First-principles data

* monoclinic ordered SrS0.8Se0.2 (C2/m), (100) surface plane, 18.4 Å thin film: DFT-LDA ionization potential 3.30 eV
* PdCo2Ta4Se12, neutral Se vacancy (V_Se) (site 6 of 6) in a sheet, 38-atom host supercell: DFT (PBEsol) ionization potential 5.18 eV
* monoclinic In2Po5 (C2/m), two-dimensional structure, 1-layer-thick film: DFT-LDA ionization potential 4.53 eV
* tetragonal AuAsO4 (I-4), (100) surface plane, 9.0 Å thin film: HSE06 hybrid DFT ionization potential 9.11 eV
* tetragonal UPAs (P4/nmm), (100) surface plane, 3.8 Å thin film: HSE06 hybrid DFT (remark: doubtful: a missing or small moment may come from starting with too little spin, or none) ionization potential 5.97 eV
* In2Ga2SSe3 (Pm), sheet, 1 layer: HSE06+D3 (remark: doubtful) ionization potential 6.54 eV
* monoclinic CoVO4 (C2/m), (100) surface plane, 16.6 Å thin film: BEEF-vdW ionization potential 7.98 eV
* monoclinic TiSnPt2Se8 (Cm), two-dimensional structure, 1-layer-thick film: HSE06+D3 ionization potential 5.81 eV
* Hf2TiSe6 (P-31m), sheet, 2 layers: r2SCAN+rVV10 ionization potential 5.67 eV
* monoclinic Hf2TiS5Se (Cm), two-dimensional structure, 1-layer-thick film: HSE06+D3 ionization potential 6.52 eV
* MgZn2S3 (Imm2), (010) surface, 5.8 Å film: OFR2 ionization potential 6.31 eV
* Mo2SSeTe2 (C2/m), sheet, 2 layers: mBEEF ionization potential 4.40 eV